| Crystal | Symmetry | System | Theory | Remark | Result |
|---|---|---|---|---|---|
| hexagonal gallium nitride | - | Ca–F defect pair (Ca_Ga–F_i), charge -1, C1 symmetry, local vibrational mode: the highest of 9, mostly of atoms other than the defect's F | r2SCAN meta-GGA | - | change in harmonic vibrational frequency upon ¹⁵N labeling of one ¹⁴N located 2.36 Å from the F of the defect -24.2 cm-1 |
| gas-phase abstraction Sc(acac)3 + H → Sc(CH3C(O)CHC(CH2)O)(acac)2 + H2 | - | acac: acetylacetonate | PBE0-D3(BJ)//ωB97X-D3(BJ) | the same calculation in ωB97M-V missed its lab check on transition metals' reaction enthalpies | molar reaction enthalpy Δ_rH at T = 298 K -36.3 kJ/mol |
| In-Zn-O in the amorphous phase (In:Zn at. ratio 1:5) | - | Zn atom (bonded to 5 O; 2.33 Å from the defect) at interstitial H (charge +1; as a hydroxyl; nearest metals Zn at 2.2 Å, Zn at 2.3 Å, Zn at 2.5 Å, Zn at 2.8 Å and Zn at 2.9 Å) | r2SCAN meta-GGA | such values missed their lab check; a learned potential made the glass | ⁶⁷Zn NQCC (C_Q) 22.2 MHz; electric field gradient asymmetry parameter 0.13 |
| m-HfO2 (001) slab in vacuum (P21/c, 6 cation layers) | - | 2×1 cell, bare, 1 Y_Hf + 1 H_i per 53 Å² cell, dopants in the middle layers | r2SCAN+rVV10 | not checked against measurements | solution energy for uptake of bixbyite Y2O3 and H2O and release of monoclinic HfO2 0.231 eV per Y; absolute difference in vacuum-level step between the doped and undoped films 0.28 eV |
| amorphous Ga-Zn oxide (Ga:Zn = 1:1) | - | O atom (bonded to 3 Ga; 3.65 Å from the defect) at interstitial H (charge -1; as H on metal; nearest metals Zn at 1.7 Å, Zn at 1.7 Å, Zn at 3.2 Å, Ga at 3.3 Å and Ga at 3.3 Å) | r2SCAN meta-GGA | not checked against measurements; a learned potential made the glass; usually not the lowest form at this charge; without the cell's charged background, about 0.2 eV higher per unit of positive charge; with the core hole its sign may differ | initial-state O 1s core-level shift (CLS) from the mean O binding energy in the defect-free film 0.42 eV; initial-state O 1s core-level binding energy shift relative to the same atom in the defect-free structure 0.03 eV |
| Si2N2O (disilicon dinitride oxide) | - | N PKA, sinoite phase, lattice parameters c < b < a, knock-on atom bound to 3 Si, supercell of 200 atoms at 0 K, launched with 29.7 eV in the [0.71 -0.33 1] direction, 32° from head-on toward a bonded neighbour, Si atom 1.4 Å ahead and 0.9 Å off the launch line, single run | HSE06 on r2SCAN geometries | not checked against measurements | E_stored (relaxed defect configuration) 10.00 eV |
| homogeneous gas-phase protolytic reaction between NbCl5 and PH3 producing Nb(PH2)Cl4 and HCl | - | - | ωB97X-D3(BJ) | - | entropy change from separated reactants to the transition state on the singlet potential energy surface at 298 K and 1 bar -148.3 J/(mol K); ΔZPE‡ (singlet, relative to separated reactants) -1.5 kJ/mol |
| 4H-silicon carbide | P63mc, #186 | Cl interstitial (Cl_i), 4H structure, net charge +1 | DFT (PBEsol) | - | Cl self-force constant along the softest principal axis 5.4 eV/Å²; intermediate principal on-site spring constant k_mid of chlorine 17.7 eV/Å²; on-site force constant of Cl along the stiffest direction 47.6 eV/Å² |
| the aqueous oxidation of the Ge-Si bond of GeH2F-SiH3 (a cluster model of SiGe) by HO2⁻ | - | 3 further explicit waters, etchant at 1 mol/L, multistep oxidation | PBE0-D3(BJ)/SMD//B3LYP-D4 | this method missed its lab check; counts from a minimum that may not be reached; ωB97M-V's barriers for Ge and SiGe are far above those from measured etch rates | Gibbs free energy of activation ΔG‡ at 25 °C for the greatest climb from the reactants or any previously reached minimum (whether or not on the path) 45.0 kJ/mol; per-bond log10 TST rate (rate in s⁻¹) for 1 M etchant at T = 25 °C 4.9 |
| Zr-doped wurtzite Al0.75Sc0.25N with Zr on 6.25% of cation sites and charge-compensating vacancies on 2.08% of cation sites | - | ε = 0% (biaxial), (0001) film, Al32Sc12Zr3N48 SQS supercell, collective wurtzite-to-wurtzite inversion via the layered-hexagonal geometry | r2SCAN meta-GGA | the same calculation in r2SCAN+rVV10 missed its lab check; real films switch at far lower fields | E_c (intrinsic, max. path slope, forward) 21.0 MV/cm; E_c (intrinsic, max. path slope, backward) 20.5 MV/cm |
| Ru-site Nb in amorphous Ru37Ta37N26 | - | site-averaged | PBEsol on r2SCAN geometries | not checked against measurements; a learned potential made the glass; only 1 site gave a value; sites were chosen for an easy hop of the host's atom | impurity–vacancy binding energy with a neighboring V_Ru (positive values mean attraction) -0.18 eV |
| the reaction Ta(CH2)* → Ta* + CH2* on N-terminated ε-TaN(10-11) | - | - | harmonic transition-state theory on RPBE//rev-vdW-DF2 | - | log10 of the forward rate constant in s⁻¹ at 200 °C 4.0; log10 of the forward rate constant in s⁻¹ at 300 °C 5.5; log10 of the forward rate constant in s⁻¹ at 400 °C 6.6; log10 of the reverse rate constant in s⁻¹ at 300 °C, per site at unit coverages 9.6 |